[LDA] CoCrHf (Amm2): density of states within about 0.4 eV of the Fermi level = 1.155 states/eV per atom
[r2SCAN+SOC] Al₈NbPt₆ (Cm), pair in the middle configuration: density of states within about 0.4 eV of the Fermi level = 0.261 states/eV per atom
[rVV10] Pt₅Se₉Te (P3m1), neutral Teᵢ, simulation box of 45 atoms: density of states within about 0.4 eV of the Fermi level = 0.305 states/eV per atom
[PBEsol] YLaP₂ (R-3m): density of states within about 0.4 eV of the Fermi level = 0.155 states/eV per atom